Compound  Case  Functional  Contribution of tin 5s atomic orbitals to the molecular orbital holding the excess electron in the relaxed anion [%]  Contribution of tin 5p atomic orbitals to the molecular orbital holding the excess electron in the relaxed anion [%]  Contribution of fluorine 2p atomic orbitals to the molecular orbital holding the excess electron in the relaxed anion [%]  Contribution of carbon 2p atomic orbitals to the molecular orbital holding the excess electron in the relaxed anion [%]  Excess-electron orbital weight outside the occupied free-atom shells (relaxed anion) [%]  RMS orbital radius of the additional electron in the relaxed negative ion [Å]
gaseous SnMeF3  name: trifluoro(methyl)tin  ωB97M-V//ωB97X-D3(BJ)  32  31  22  7  5  1.9